| compound | symmetry | system | functional | remark | result |
|---|---|---|---|---|---|
| W₂Se₃Te | C2/m | - | DFT (PBE) | doubtful | electron effective mass m* 0.57 mₑ |
| Zr3HfO8 | Pmm2 | - | DFT (PBEsol) | - | unit cell dimension a 3.578 Å; lattice constant b 7.155 Å; lattice parameter c 5.165 Å |
| MgZn₃O₄ | Cm | - | SevenNet-0 (machine-learned potential) | - | volume 12.4 Å³/atom |
| Sn₃C₂Ge | P3m1 | - | DFT (PBE) | - | volume 20.5 Å³/atom |
| CdZnS₂ | P3m1 | neutral Cd antisite on the Zn site, 36-atom cell, from the pure elements | DFT (PBEsol) | - | defect formation enthalpy ΔH_f 0.27 eV |
| willemite-II Si₃N₄ | - | neutral Si vacancy, 28-atom cell, N-rich | DFT (PBEsol) | - | defect formation enthalpy ΔH_f 8.07 eV |
| (11-20) Pb₂SnS₂Se surface | P3m1 | 4.3 Å film | WC | - | electron affinity 3.15 eV |
| Li3InGa | R3m | (11-20) surface, 6.8 Å film | DFT (PBEsol) | - | surface energy 0.79 J/m2 |